First-principles data

| Crystal | Case | Method | Remark | Result |
|---|---|---|---|---|
| aqueous cleavage of the Si-Si bond of SiF2-Si on an edge of a ten-atom cage cut from silicon and capped with H, as on a (100) face (a cluster model of silicon) by acid hydrolysis with H3O⁺ | 3 further explicit waters, etchant at 1 mol/L, a second alternative to the lowest path found, direct path with no adduct | PBE0-D3(BJ)/SMD//B3LYP-D4 | this method missed its lab check; probably too high, as the hydronium must stay beside the bond | free energy of activation ΔG_act (25 °C, max. rise from reactants or any prior minimum) 137.8 kJ mol⁻¹ |
| acid hydrolysis of the Ti–N bond by aqueous H3O⁺ in the TiF3-NHTi(OH)3 cluster model of an oxidized titanium nitride surface | 3 additional explicit water molecules, 1 M etchant, hydrolysis | ωB97M-V/SMD//B3LYP-D4 | this method missed its lab check; the metal has fewer neighbors than in many solids, so may react far more easily than its film; the metal may hold too few waters; ωB97M-V's barriers on metals are below measured ones; forms with a further bridge, which can be much lower, were left out | free energy of activation ΔG_act (25 °C, max. rise from reactants or any prior minimum) 40.0 kJ mol⁻¹; common logarithm of the transition-state theory (TST) rate per bond per second in 1 molar etchant at 25 °C 5.8 |
| reaction in which HO2⁻ in water oxidizes the silicon–silicon bond of the Si model cluster SiH2(OH)-SiF3 | with 3 extra water molecules treated explicitly, 1 mol L⁻¹ etchant, oxidation via a multistep mechanism | ωB97M-V/SMD//B3LYP-D4 | this method missed its lab check; counts from a minimum that may not be reached | activation free energy at 25 °C (largest rise from the reactants or any earlier minimum, on or off the pathway) 65.1 kJ mol⁻¹; common logarithm of the transition-state theory (TST) rate per bond per second in 1 molar etchant at 25 °C 1.4 |
| the aqueous cleavage of the Ge-N bond of GeF3-NH2 (a cluster model of the oxidised surface of a nitride of Ge) by acid hydrolysis with H3O⁺ | 3 further explicit waters, etchant at 1 mol/L, associative path | ωB97M-V/C-PCM//B3LYP-D4 | this method missed its lab check | free energy of activation ΔG_act (25 °C, max. rise from reactants or any prior minimum) 111.7 kJ mol⁻¹; common logarithm of the transition-state theory (TST) rate per bond per second in 1 molar etchant at 25 °C -6.8 |